First-principles data

[PET-MAD-S 1.6 (machine-learned potential)] Ag3RbSe2 (space group P-3m1): compression modulus = 16 GPa